1. BaPtGe (space group P213, No. 198): DFT (r2SCAN) average phonon frequency of the Ba atoms 81 cm⁻¹, average phonon frequency of the Pt atoms 99 cm⁻¹, average phonon frequency of the Ge atoms 174 cm⁻¹
2. ZnNiF4 (space group P-1, No. 2): r²SCAN+U rms displacement of F along the a axis at 298 K 0.107 Å, root-mean-square displacement of fluorine atoms along b at 298 K 0.105 Å, F c-axis RMS displacement at 298 K 0.102 Å
3. MgNbOsAl (space group F-43m, No. 216): DFT (r2SCAN) single-axis rms displacement u_rms (Mg, 0 K) 0.052 Å, single-axis rms displacement u_rms (Nb, 0 K) 0.032 Å, single-axis rms displacement u_rms (Os, 0 K) 0.027 Å, single-axis rms displacement u_rms (Al, 0 K) 0.048 Å
4. NdIrIn2 (space group Cmcm, No. 63): DFT (r2SCAN) ρ(300 K) 40.0 μΩ cm
5. La2MoO6 (space group I-42m), holes: r²SCAN+SOC maximum power factor per unit relaxation time (PF/τ) at room temperature 30 ×10¹⁰ W/(m K² s), maximum power factor per unit relaxation time (PF/τ) at 600 K 41 ×10¹⁰ W/(m K² s), maximum power factor per unit relaxation time (PF/τ) at 900 K 42 ×10¹⁰ W/(m K² s)
6. K2LiAlP2 (space group Ibam, No. 72): DFT (r2SCAN) largest phonon frequency in the Brillouin zone 436 cm⁻¹, maximum longitudinal phonon frequency at the Gamma point 435 cm⁻¹, ⟨ωph⟩ 219 cm⁻¹, Debye temperature ΘD based on the mean phonon frequency ⟨ω⟩ 420 K, maximum phonon gap 0 cm⁻¹, zero-point energy 40.7 meV/atom
7. BaRuCl6 (space group C2/c, No. 15), calculated at 300 K: r²SCAN+rVV10 100 × F_cubic/F_harmonic at classical thermal displacements 19, four-phonon percentage of the total scattering rate of heat-carrying phonons 15, coherences' conductivity κC as a percentage of total lattice thermal conductivity 13
8. Mg3Al2N4 (space group C2/c, No. 15), free carriers (electrons): HSE06+SOC S at carrier concentration 1e+18 cm⁻³ and T = 300 K -336 μV K⁻¹, S at carrier concentration 1e+19 cm⁻³ and T = 300 K -153 μV K⁻¹, S at carrier concentration 1e+20 cm⁻³ and T = 300 K -42 μV K⁻¹
9. ScAlO3 (space group R-3, No. 148), calculated at 600 K: DFT (r2SCAN) 50% thermal conductivity accumulation frequency 117 cm⁻¹, 90% thermal conductivity accumulation frequency 359 cm⁻¹
10. Yb4Mg4Fe3H22 (space group P-43m, No. 215): HSE06+SOC Seebeck coefficient S (undoped, DOS scattering, 900 K) -682 μV K⁻¹
11. SrRh2(P2O7)2 (space group P-1, No. 2): DFT (r2SCAN) avg. on-site spring constant k of Sr 91 N/m, avg. on-site spring constant k of Rh 532 N/m, avg. on-site spring constant k of P 975 N/m, avg. on-site spring constant k of O 373 N/m
12. InGaO3 (space group R-3): DFT (r2SCAN) dE_g/dT at room temperature -0.73 meV/K, zero-point renormalization of the band gap -442 meV, total bandgap shift (zero-point + thermal) at room temperature -556 meV, ΔEg (0 K → 300 K) -114 meV, directionally averaged high-frequency permittivity 4.30
13. pyrochlore La2Zr2O7: DFT (r2SCAN) lattice vibrational free energy at 50 K 57 meV/atom, lattice vibrational free energy at 100 K 55 meV/atom, lattice vibrational free energy at 200 K 45 meV/atom, lattice vibrational free energy at 298 K 25 meV/atom, lattice vibrational free energy at 600 K -71 meV/atom, lattice vibrational free energy at 1000 K -255 meV/atom
14. CuFeP2O7 (space group P1, No. 1): PBEsol+U (remark: signs depend on the cell's orientation) e14 coefficient 0.29 C m⁻², e16 coefficient -0.35 C m⁻², e21 coefficient 0.06 C m⁻², e22 coefficient -0.15 C m⁻², e23 coefficient -0.12 C m⁻², e25 coefficient -0.26 C m⁻²
15. LiIO3 (space group P42/n, No. 86): DFT (r2SCAN) single-axis rms displacement u_rms (Li, 0 K) 0.086 Å, single-axis rms displacement u_rms (I, 0 K) 0.040 Å, single-axis rms displacement u_rms (O, 0 K) 0.072 Å
16. Bi2ZnTiO6 (space group Cm, No. 8), p-type transport: HSE06+SOC S at carrier concentration 1e+18 cm⁻³ and T = 900 K 651 μV K⁻¹, S at carrier concentration 1e+19 cm⁻³ and T = 900 K 453 μV K⁻¹, S at carrier concentration 1e+20 cm⁻³ and T = 900 K 255 μV K⁻¹, S at carrier concentration 1e+21 cm⁻³ and T = 900 K 80 μV K⁻¹